Formula; Space group; System; Functional; Remark; Result
rhombohedral InRhF₆; R3̄, No. 148; Mn substituting for Rh (Mn_Rh), 1/4 substitution; AM05; -; ΔE_sub -3.24 eV
L12 Ag₃In; -; Rh substituting for Ag (Rh_Ag), 1/24 substitution; r²SCAN; -; ΔE_sub -0.26 eV
monoclinic SrCaAg; C2/m, No. 12; (001) facet, 14.5-Å-thick slab; HSE06; -; electron work function 2.69 eV
In4P3Sb; R3m; neutral P vacancy (site 3 of 3), 32-atom cell, from the pure elements; r²SCAN; -; defect formation enthalpy ΔHf 2.15 eV
TaRuRhGa; I-4m2; -; TM; -; "density of states N(E) averaged over approximately EF ± 0.2 eV 0.287 states/eV per atom; mean Fermi velocity ⟨vF⟩ 6.130 10⁵ m/s"
tetragonal Ba₂YO₃F; P4/nmm, No. 129; Ca substituting for Ba (Ca_Ba) (5-fold site), 1/8 substitution; PBEsol; -; ΔE_sub 0.29 eV
rhombohedral Ba₄Zn₂In; R3̄m, No. 166; (101̄1) facet, 14.6-Å-thick slab; vdW-DF; doubtful: it includes the strain energy of another functional's geometry; specific surface energy 0.63 J/m2
In₂S₂Se; -; Sb substituting for Se (Sb_Se) in a sheet, 11.1% Sb-doped; HSE06; -; largest atomic spin magnetic moment 0.334 μ_B